DFT results

Task: estimate the HSEsol result for a neutral Fe vacancy (6-fold site) in GdFe₅ (P6/mmm) (36-atom host supercell).
Answer: density of states within about 0.4 eV of the Fermi level 0.480 states/eV per atom, spin polarisation near the Fermi level -52.18 %, net spin moment of the cell 30.65 μB and largest spin moment on one atom 7.552 μB